formula, symmetry, system, method, remark, result
wurtzite-stannite Cu2Se4SiZn, -, "point defect Ge_Cu, 1 in 8", r²SCAN, "doubtful: the cells may differ in a second way, such as a distortion that only some of them made, so their differences needn't come from the stated change", average distance from the dopant site to its 4 nearest neighbors 2.661 angstrom
D022 Ni3W (100), -, 5.3 Å film, HSE, -, vacuum work function 4.77 eV
NiGaO3, -, "(001) film, about 9 Å thick ({0001} on the underlying hexagonal axes)", HSE, doubtful: this k-mesh is coarse for a metal, ionisation energy 6.70 eV
full-Heusler AlCo2Fe, -, "point defect Cd_Al, 1 in 8", PET-OMat-S (machine-learned potential), -, substitution energy 2.61 eV
IrNi2Sb6, P-31m, -, HISS, -, D(E) averaged from about 0.2 eV below to about 0.2 eV above EF 0.221 states/eV per atom
MgRhZr, Pnma, -, GGA-PBEsol, -, D(E) averaged from about 0.4 eV below to about 0.4 eV above EF 0.619 states/eV per atom
ClLaSe (100), Pnma, 18.8 Å film, TASK, -, EA 3.76 eV
N5Ti2VZr2, R-3m, -, LDA, -, D(E) averaged from about 0.4 eV below to about 0.4 eV above EF 0.501 states/eV per atom
FeNi5, P4/mmm, -, EAM (force field), -, lowest zone-centre optic mode frequency (negative when imaginary) 122.8 cm-1
Mg3Pt2Zr, Pmc2_1, "point defect C_i⁰, 24-atom cell, from the pure elements", MACE-MPA-0 (machine-learned potential), -, ΔEf 1.10 eV
AuCoF6, P-1, "sheet, 1 layer", HSE, -, total magnetic moment per atom 0.50 μ_B/atom
O3S, P2_1/c, "point defect Sn_S, 1 in 8", rVV10, -, net spin magnetisation per cell 2 μ_B; maximum atom-resolved spin moment 0.798 μ_B
AlB2Fe2 (100), P4/mbm, 8.3 Å film, r²SCAN, -, D(E) averaged from about 0.2 eV below to about 0.2 eV above EF 0.380 states/eV per atom; spin polarization near EF -9.24 %; maximum atom-resolved spin moment 2.057 μ_B
CdClO2Sb (010), P2_1/m, 10.0 Å film, r²SCAN, -, ionisation energy 6.09 eV
ScHf5N5, P-1, -, HSE12s, -, D(E) averaged from about 0.4 eV below to about 0.4 eV above EF 0.268 states/eV per atom
Ag4Au (10-11), R-3m, 4.9 Å film, EAM (force field), -, surface energy σ 1.04 J/m2